1. HfN in Fm-3m, No. 225, gold impurity atoms dissolved, rich limits set by the pure elements or spontaneous vacancies, ignoring other compounds: PBEsol on r²SCAN geometries (remark: the same calculation in r2SCAN missed its lab check) equilibrium activation energy of diffusion by Hf vacancies, from its most stable site (Hf-rich) 6.46 eV, equilibrium activation energy of diffusion by N vacancies, from its most stable site (Hf-rich) 3.37 eV, equilibrium activation energy of diffusion by Hf vacancies, from its most stable site (N-rich) 3.23 eV, equilibrium activation energy of diffusion by N vacancies, from its most stable site (N-rich) 7.72 eV